CaNiCoC2 (I-4m2) by RPA@r2SCAN => energy of formation 0.16 eV/atom
Mg2CdHg4Te7 (R3m) by PET-MAD-S 1.6 (machine-learned potential) => energy of formation -0.51 eV/atom
La2Y2Ge2O (I4/mmm) by mBEEF (remark: doubtful: it includes the strain energy of another functional's geometry) => energy of formation -1.50 eV/atom
Ca3Hg2AsP3 (Cm) by LAK (remark: doubtful: it includes the strain energy of another functional's geometry) => energy of formation -0.59 eV/atom
Fe6AlGaB (P-6), spins ferromagnetic by r2SCAN => energy of formation -0.15 eV/atom
KYCl2Br2 (R3m) by PET-OMat-S (machine-learned potential) => energy of formation -2.12 eV/atom
AlIrNiGa (F-43m) by r2SCAN-L => energy of formation -0.56 eV/atom
Hg2Pb2SSe3 (P3m1) by HSE06 => energy of formation -0.34 eV/atom